According to LDA, Zr$_{\mathrm{Ni}}$[0] in Ni1 Zr2 (I4/mcm, no. 140) (24-atom supercell, Ni-rich conditions) has a formation energy of 2.83 eV.
According to PBEsol, Sc$_{\mathrm{Al}}$[0] in Al1 Cu2 O4 Sc1 (C2/m, no. 12) (pure-element reservoirs, 32-atom supercell) has a formation energy of -1.30 eV.
At the PBE level, Ga$_{\mathrm{Sb}}$[0] (site 2 of 2) in ordered GaAs$_{0.6}$Sb$_{0.4}$ (Cm, no. 8) (pure-element reservoirs, 30-atom supercell) shows a formation energy of 1.17 eV.
At the BLYP level, V$_{\mathrm{B}}$[0] in B1 Mo1 W1 (P3m1, no. 156) (pure-element reservoirs, 27-atom supercell) (remark: doubtful: it includes the strain energy of another functional's geometry) shows a formation energy of 1.37 eV.
According to r²SCAN, Li$_{\mathrm{i}}$[0] in zinc aluminate spinel (pure-element reservoirs, 28-atom supercell) has a formation energy of 3.32 eV.
At the PET-OMat-S (machine-learned potential) level, P$_{\mathrm{Al}}$[0] (next to 3 As and 1 P) in ordered AlP$_{0.5}$As$_{0.5}$ (R3m, no. 160) (pure-element reservoirs, 28-atom supercell) shows a formation energy of 2.68 eV.
At the r²SCAN level, a neutral C-on-N antisite in Ti4C3N (R-3m) (32-atom cell, from the pure elements) (remark: doubtful: it includes the strain energy of another functional's geometry) shows a formation energy of 1.90 eV.
According to PBEsol, Ga$_{\mathrm{Al}}$[0] (next to 1 As and 3 P) in Al2 As2 Ga1 P1 (P3m1, no. 156) (pure-element reservoirs, 24-atom supercell) has a formation energy of 0.34 eV.
According to revTPSS, W$_{\mathrm{Se}}$[0] (site 4 of 4) in ordered W$_{0.5}$Mo$_{0.5}$Se$_{2}$ (C2/m, no. 12) (pure-element reservoirs, 24-atom supercell) (remark: doubtful: it includes the strain energy of another functional's geometry) has a formation energy of 6.16 eV.
According to MACE-MPA-0 (machine-learned potential), V$_{\mathrm{W}}$[0] (site 1 of 3) in Ge1 Mo1 Si7 W3 (Cm, no. 8) (pure-element reservoirs, 36-atom supercell) has a formation energy of 2.61 eV.
At the PET-OMat-S (machine-learned potential) level, a neutral Sb vacancy in Mo6GaSb (Pm-3) (32-atom cell, from the pure elements) shows a formation energy of 2.12 eV.
At the LDA level, Se$_{\mathrm{W}}$[0] (next to 6 S) in ordered WS$_{1.5}$Se$_{0.5}$ (P3m1, no. 156) (pure-element reservoirs, 24-atom supercell) (remark: doubtful: it includes the strain energy of another functional's geometry) shows a formation energy of 6.19 eV.
At the PBEsol level, V$_{\mathrm{O}}$[0] (next to 1 Pb, 1 Sc and 1 Ta) in O6 Pb2 Sc1 Ta1 (Amm2, no. 38) (pure-element reservoirs, 30-atom supercell) shows a formation energy of 5.19 eV.
At the r²SCAN level, B$_{\mathrm{i}}$[0] in yttrium nickel borocarbide (I4/mmm, no. 139) (pure-element reservoirs, 30-atom supercell) (remark: doubtful: it includes the strain energy of another functional's geometry) shows a formation energy of 1.55 eV.
According to rVV10, P$_{\mathrm{Cr}}$[0] in chromium thiophosphate (C2/m, no. 12) (pure-element reservoirs, 36-atom supercell) has a formation energy of 2.27 eV.
At the PBEsol level, Ge$_{\mathrm{C}}$[0] (site 5 of 5) in ordered Ge$_{0.2}$Si$_{0.8}$C (Cm, no. 8) (pure-element reservoirs, 30-atom supercell) (remark: doubtful: it includes the strain energy of another functional's geometry) shows a formation energy of 3.37 eV.
According to PET-OMat-S (machine-learned potential), V$_{\mathrm{Te}}$[0] (next to 3 Ge) in a sheet of Bi1 Ge1 Sb1 Te4 (pure-element reservoirs, 28-atom supercell) has a formation energy of 1.23 eV.
At the LAK level, O$_{\mathrm{i}}$[0] in Mg4 Se9 Ta2 (P-3c1, no. 165) (pure-element reservoirs, 30-atom supercell) (remark: doubtful: it includes the strain energy of another functional's geometry) shows a formation energy of -1.71 eV.
At the r²SCAN level, V$_{\mathrm{Nb}}$[0] in C3 Nb1 Ta2 (P-3m1, no. 164) (pure-element reservoirs, 24-atom supercell) (remark: doubtful: it includes the strain energy of another functional's geometry) shows a formation energy of 3.88 eV.
According to PBEsol, a neutral Mg vacancy (site 3 of 3) in Mg6ZnO7 (C2/m) (42-atom cell, from the pure elements) has a formation energy of 7.81 eV.
According to PBEsol, a neutral Ge interstitial in Ge3Si (P3m1) (36-atom cell, Ge-rich) (remark: doubtful) has a formation energy of 2.60 eV.
At the PBEsol level, V$_{\mathrm{Si}}$[0] (site 1 of 2) in 6R-calcium disilicide (R-3m, no. 166) (24-atom supercell, Ca-rich conditions) shows a formation energy of 0.16 eV.
According to r²SCAN, Hf$_{\mathrm{Ti}}$[0] in ordered Hf$_{0.5}$Ti$_{0.5}$C (R-3m, no. 166) (pure-element reservoirs, 28-atom supercell) has a formation energy of -0.19 eV.
At the PBE level, a neutral Si vacancy in SiC7 (P-42m) (under +0.8% of biaxial strain in the (001) plane, 32-atom cell, C-rich) shows a formation energy of 7.83 eV.